When trigonal Cd5Se4S in P3m1, No. 156 is calculated with hybrid DFT (HSE06), the theoretical min. direct gap is 1.57 eV and the theoretical electronic band gap E_g with SOC included is 1.44 eV.